Computed values

[r2SCAN meta-GGA] tetragonal Ir1 O4 Ru1 (I41md): a = 6.338 Å, lattice parameter c = 6.273 Å, calculated density = 9.418 g/cm^3, average nearest-neighbor distance = 1.947 Å, shortest interatomic distance d_min = 1.943 Å
[r2SCAN meta-GGA] orthorhombic Cu2 Se3 Si1 (Imm2): electronic DOS in a window of about ±0.4 eV centered on the Fermi energy = 0.112 states/eV per atom
[HSE06 hybrid DFT] cubic H6 Rb3 Rh1 (1 1 0) surface (Fm-3m), film thickness 6.1 Å: VBM depth below vacuum = 4.10 eV
[GGA-PBEsol] orthorhombic Bi2 Rh2 Y1 (0 1 0) surface (Pmmn), film thickness 4.7 Å (remark: doubtful): electronic DOS in a window of about ±0.2 eV centered on the Fermi energy = 0.626 states/eV per atom
[optB88-vdW] tetragonal Ga1 Pd2 Sr1 Zn1 (I-4m2), neutral vacancy on the Pd sublattice, 25-atom host supercell: electronic DOS in a window of about ±0.4 eV centered on the Fermi energy = 0.450 states/eV per atom
[HSE06+D3] monoclinic B2 F8 Mg1 (C2/m) (remark: doubtful): V/N = 11.6 Å^3/atom
[r2SCAN meta-GGA] rhombohedral As1 La4 Te3 (10-10) surface (R-3m), film thickness 5.1 Å: average nearest-neighbor distance = 3.124 Å, slab thickness between the outermost nuclei = 4.085 Å, shortest interatomic distance d_min = 2.940 Å
[HSE06 hybrid DFT] monoclinic ordered La2Te0.75S2.25 (C2): theoretical E_gap = 2.35 eV
[DFT-LDA] orthorhombic Ge2 Sc1 (1 0 0) surface (Cmcm), film thickness 7.7 Å: electronic DOS in a window of about ±0.2 eV centered on the Fermi energy = 0.589 states/eV per atom
[r2SCAN meta-GGA] tetragonal Al2 Mo1 Ru3 (P4/mmm), Ni-for-Al substitution, 1 of 8 replaced (remark: doubtful): ΔE_sub = 2.43 eV
[SevenNet-l3i5 (machine-learned potential)] hexagonal Ge1 Pd1 Ti1 (11-20) surface (P-6m2), film thickness 10.6 Å: γ_surf = 1.28 J m-2
[GGA-PBEsol] WMoS2Se2 (Pmn21), Cr substituting for W, 1 in 4 (remark: doubtful: it includes the strain energy of another functional's geometry): ΔE_sub = 0.58 eV
[SevenNet-0 (machine-learned potential)] cubic Al4 Mn8 Ta3 Ti1 (Pm-3m): Hill shear modulus = 75.37 GPa, Young's modulus E in the Hill approximation = 201.5 GPa, frequency of the highest optical mode at Γ in the computed cell = 350.9 cm⁻¹, energy of mixing ΔE_mix (reference states: TiMn2Al and TaMn2Al, both in space group Fm-3m) = -14.27 meV atom⁻¹, ν (Hill average) = 0.337, polycrystalline longitudinal sound velocity = 5.897 km/s
[SevenNet-0 (machine-learned potential)] tetragonal Au1 Ni1 Ti2 (1 1 0) surface (P4mm), film thickness 11.1 Å: γ_surf = 1.27 J m-2
[r2SCAN+D3(BJ)+SOC] monoclinic Mo2 S6 W1 (Cm), sheet, 4 layers thick: theoretical minimum direct energy gap = 0.948 eV
[GGA-PBEsol] monoclinic Ag5 Au4 In1 (C2/m): V/N = 17.2 Å^3/atom
[r2SCAN meta-GGA] rhombohedral La1 Y4 (R-3m): electronic DOS in a window of about ±0.2 eV centered on the Fermi energy = 1.525 states/eV per atom
[r2SCAN+D3(BJ)-ATM] HfO2 (P42/nmc), (101) surface, 8.8 Å film: electron affinity χ = 2.25 eV [lab value: HfO2 (phase not stated): electron affinity = 2.7 eV]
[TPSS] monoclinic Pb1 S1 Se1 Sn1 (0 1 0) surface (P21/m), film thickness 8.4 Å: theoretical E_gap = 1.29 eV
[r2SCAN meta-GGA] cubic As1 Co1 S1 (P213), P-for-S substitution, P doping level: 25%: a = 5.558 Å, ⟨d⟩ from the doped site to its 4 NNs = 2.265 Å, relative change in mean atomic volume = 0.047 %
[r2SCAN meta-GGA] monoclinic P1 Ru1 (C2/m): θD^el = 352.6 K
[B3PW91] orthorhombic Mg3 O8 V2 (Cmce): theoretical widest gap in the density of states around EF = 5.219 eV, theoretical energy gap between occupied and unoccupied states = 5.219 eV [lab value: optical gap = 3.85 eV (fundamental absorption boundary, optical absorption)]
[GGA-PBEsol] tetragonal Fe1 Mn1 Ni4 Pd2 (P4/mmm), Cu-for-Pd substitution (next to 4 Fe and 8 Ni), 12.5% Cu-doped, under +0.5% (001) epitaxial strain: a = 3.660 Å, lattice parameter c = 7.093 Å, ⟨d⟩ from the doped site to its 12 NNs = 2.514 Å, relative change in mean atomic volume = -0.915 %
[r2SCAN meta-GGA] tetragonal In6 S12 Se1 Te2 (I4/m): V/N = 26.0 Å^3/atom